First-principles data

bare TiN(100) slab, full inhibitor layer of bis(dimethylamino)dimethylsilane (bound by SiMe2(NMe2)2 → SiC4H12N* + C2H6N*), grafting density 1.1 molecules/nm², 1.78 nm² simulation cell by r2SCAN+rVV10 -> average Si-N distance in the surface bonds 1.73 Å, average N-Ti distance in the surface bonds 2.36 Å, mean Bader charge of the largest adsorbed fragment of a molecule 0.75 e, μ_cell(inhibited) − μ_cell(uninhibited), positive for the positive end outward 0.40 e Å